First-principles data

Compound & System & Method & ²⁷Al nuclear quadrupole coupling constant (NQCC) [MHz] & net spin within the atom's Voronoi cell [electrons] \\
\hline
w-AlN & tantalum incorporated on the aluminum sublattice (TaAl), charge +1, spin 1/2, about Cs symmetry, nucleus: Al with 4 N at 1.88 to 1.91 Å, 3.26 Å from the atom with the most spin & r²SCAN on HSE06 geometries & 2.06 & 0.013 \\